At the ωB97M-V//ωB97X-D3(BJ) level, the gas-phase dissociation IrF3(NH2)⁻ → IrF2(NH2)⁻ + F (remark: not checked against measurements) shows a dissociation energy at 0 K of 4.91 eV.
According to ωB97M-V//ωB97X-D3(BJ), the gas-phase dissociation SiH2(NHMe2)⁺ → SiH(NHMe2) + H⁺ (remark: not checked against measurements) has a dissociation energy at 0 K of 10.04 eV.
At the ωB97M-V//ωB97X-D3(BJ) level, the gas-phase unimolecular decomposition of the XeF₂ cation to XeF + F⁺ (remark: not checked against measurements) shows a dissociation energy at 0 K of 7.36 eV.
According to ωB97M-V//ωB97X-D3(BJ), the gas-phase dissociation TaF2Cl3⁻ → TaFCl3 + F⁻ (remark: not checked against measurements) has a dissociation energy at 0 K of 4.62 eV.
At the ωB97M-V//ωB97X-D3(BJ) level, Br atom loss from gas-phase YBr₂(NH₂)⁻ to give YBr(NH₂)⁻ (remark: not checked against measurements) shows a dissociation energy at 0 K of 4.60 eV.
At the ωB97M-V//ωB97X-D3(BJ) level, F atom loss from gas-phase SiHFBrI⁻ to give SiHBrI⁻ (remark: not checked against measurements) shows a dissociation energy at 0 K of 4.59 eV.
According to ωB97M-V//ωB97X-D3(BJ), the reaction HfOBr⁺(g) → HfBr⁺(g) + O(g) (remark: not checked against measurements; spin-contaminated) has a dissociation energy at 0 K of 6.72 eV.
According to ωB97M-V//ωB97X-D3(BJ), the gas-phase dissociation GeH2Me2⁺ → GeH2Me⁺ + CH3 (remark: not checked against measurements) has a dissociation energy at 0 K of 0.99 eV.
At the ωB97M-V//ωB97X-D3(BJ) level, the gas-phase dissociation SH(NEtMe)⁻ (in loosely held pieces) → SH⁻ + NEtMe (remark: not checked against measurements) shows a dissociation energy at 0 K of 0.41 eV.
According to ωB97M-V//ωB97X-D3(BJ), the gas-phase dissociation SiH2FCl⁺ → SiHFCl + H⁺ (remark: not checked against measurements) has a dissociation energy at 0 K of 5.91 eV.
At the ωB97M-V//ωB97X-D3(BJ) level, the gas-phase dissociation OtBu⁺ (rearranged) → tBu⁺ + O (parent molecule: tert-butoxyl radical) (remark: not checked against measurements) shows a dissociation energy at 0 K of 4.76 eV.
According to ωB97M-V//ωB97X-D3(BJ), Cl atom loss from gas-phase WCl₃Br⁻ to give WCl₂Br⁻ (remark: not checked against measurements) has a dissociation energy at 0 K of 4.22 eV.